Simulation summary

Within rVV10, Ge2SbGaS5 (No. 156) (remark: doubtful: the gap is so narrow that the bands may be inverted) is found to have a conduction-band effective mass of 0.27 m_0.
Within HSE06, MgHfTa2O8 (P2) (on the lattice of MgTiTa2O8) is found to have a calculated band gap E_g of 5.58 eV.
Rb2KVF6 (Fm-3m) (-2.4% uniaxial strain along [111]) was studied in PBE, where its D(E) averaged from about 0.2 eV below to about 0.2 eV above E_F equals 0.751 states/eV per atom, its spin polarisation in the vicinity of the Fermi level equals 100 %, its maximum local spin moment equals 1.831 Bohr magnetons, its ΔE vs. the undeformed cell equals 0.733 meV atom⁻¹ and its uniaxial stress (tension positive) equals -0.675 GPa.
Within LDA (VWN), CdPbSSe (No. 160) (at 2 GPa) is found to have a calculated E_g (direct) of 0.805 eV.
LiBaLaTeO6 (F-43m) (at 4 GPa) was studied in r2SCAN, where its lattice parameter a equals 7.916 Å, its calculated density equals 6.785 g cm⁻³, its average nearest-neighbor distance equals 2.102 Å, its minimum first-shell distance around Ba equals 2.800 Å, its longest center-to-vertex distance in the Ba coordination polyhedron equals 2.800 Å and its ΔV/V_0 equals -3.114 %.
TiCdCu2Se4 (No. 121) was studied in r2SCAN, where its calculated density equals 5.368 g cm⁻³, its average nearest-neighbor distance equals 2.449 Å, its lattice parameter a equals 5.771 Å, its c equals 11.21 Å and its average Ti-site bond length (4 nearest neighbors) equals 2.419 Å.
Within PBE, Sc2Ni2N3Cl3 (P-6m2) (remark: doubtful) is found to have a D(E) averaged from about 0.2 eV below to about 0.2 eV above E_F of 0.325 states/eV per atom and a spin polarisation in the vicinity of the Fermi level of 0.56 %.
Within HSE06@PBE, a two-dimensional crystal of ordered WS0.5Se1.5 (remark: doubtful) is found to have an IP of 5.22 eV.
SnF2 (No. 136) was studied in r2SCAN, where its calculated band gap E_g equals 2.69 eV.
In the lab, Cu (Fm-3m) shows a longitudinal speed of sound of 4800 m/s (298 K, approximate typical value), a transverse speed of sound of 2260 m/s (mean value) and a Debye temperature of 315 K (fcc, 298 K). Cu (Fm-3m) was studied in GFN1-xTB (tight binding), where its polycrystalline longitudinal elastic wave velocity v_l equals 3.565 km/s, its aggregate shear-wave velocity V_S equals 1.538 km/s and its θ_D^el equals 214.6 K.
Within HSE06, a two-dimensional crystal of GeSe (+2% in-plane uniaxial strain perpendicular to the shortest lattice vector) is found to have an IP of 4.43 eV.
Ta2NbO6 (No. 164) (-1.2% isotropic strain within the (0001) plane) was studied in PBE, where its out-of-plane strain normal to (0001) equals 1.858 %.
Within MACE-MPA-0 (machine-learned potential), SnCrCu2S4 (No. 121) (remark: doubtful: it relaxed to a cell whose proportions differ from the given one's by over 8%) is found to have a V/N of 20.5 Å3/atom.
InPdK (No. 216) was studied in LDA, where its D(E) averaged from about 0.2 eV below to about 0.2 eV above E_F equals 0.525 states/eV per atom.
Within r2SCAN+rVV10, orthorhombic SiSe2 is found to have a hole effective mass (harmonic mean over directions) of 1.278 m_0.
Within mBJ, jadeite (AlNaSi2O6) ((001)-plane biaxial strain: +1.5%, cell clamped out of plane) is found to have a conduction-band effective mass of 0.49 m_0.
Ga2B2N3P (P3m1) was studied in r2SCAN+D3(BJ), where its ΔE_f equals -0.15 eV per atom.
Cd8SSe7 (Pm) (+4.5% shear strain between [100] and [010]) was studied in PBE, where its conduction-band effective mass equals 0.07 m_0.
Within EDIP (force field), 3C-SiC (F-43m) (-1% biaxial strain in the (001) plane) is found to have a frequency of the lowest Γ-point optical mode (negative values denote imaginary frequencies) of 1077 1/cm.
Within PBEsol, ordered ScGa0.5Al0.5O3 (No. 8) (same cell size and shape as In2GaAlO6) (remark: doubtful: two programs disagree under PBEsol) is found to have a hole effective mass (harmonic mean over directions) of 2.633 m_0.
Within PET-OMAD-S (machine-learned potential), PbInAg6 (No. 123) is found to have a ΔE_f of 0.02 eV per atom.
Sr2HfZrO6 (P4/mmm) was studied in PBEsol, where its V/N equals 13.9 Å3/atom.
SrAgAs (P63/mmc) (+2.4% uniaxial strain along [1-100]) was studied in MACE-MPA-0 (machine-learned potential) (remark: without LO-TO splitting), where its highest-frequency Γ mode without LO–TO splitting equals 162 1/cm.
GeZn2PSb (No. 99) was studied in PBE, where its calculated density equals 5.213 g cm⁻³, its average nearest-neighbor distance equals 2.688 Å, its lattice parameter a equals 3.985 Å, its c equals 7.144 Å and its average Ge-site bond length (5 nearest neighbors) equals 2.904 Å.
Ba2ZrTiO6 (P4/mmm) (-1.2% uniaxial strain along [110]) was studied in rigid-ion Morse (force field), where its ΔE vs. the undeformed cell equals 1.565 meV atom⁻¹ and its uniaxial stress (tension positive) equals -3.029 GPa.
Heusler Pd2LiGe was studied in LDA (VWN), where its D(E) averaged from about 0.2 eV below to about 0.2 eV above E_F equals 0.446 states/eV per atom and its mean Fermi velocity ⟨v_F⟩ equals 7.143 10⁵ m/s.
Experiment gives BiFeO3 (R3c) a density of 8.39 g/cm³ (polycrystal, X-ray). BiFeO3 (R3m) was studied in r2SCAN, where its lattice parameter a equals 5.613 Å, its c equals 7.077 Å, its calculated density equals 8.071 g cm⁻³ and its average nearest-neighbor distance equals 1.975 Å.
AlCu6Ge (No. 25) ((100)-plane biaxial strain: +2%, cell clamped out of plane) was studied in PBEsol, where its D(E) averaged from about 0.2 eV below to about 0.2 eV above E_F equals 0.287 states/eV per atom, its ΔE vs. the undeformed cell equals 9.680 meV atom⁻¹ and its average in-plane normal stress (+ tensile, − compressive) equals 6.050 GPa.
InYN2 (No. 141) was studied in SevenNet-l3i5 (machine-learned potential), where its V/N equals 14.0 Å3/atom.
Within PET-OMAD-S (machine-learned potential), Ga2InSc3N6 (No. 156) is found to have a ΔE_f of -1.05 eV per atom.
Within PBEsol, HfSiC2 (No. 186) is found to have a ΔE_f of -0.02 eV per atom.
Within PET-OMAD-S (machine-learned potential), ordered AlP0.6As0.4 (No. 160) is found to have a B_0 of 77 GPa.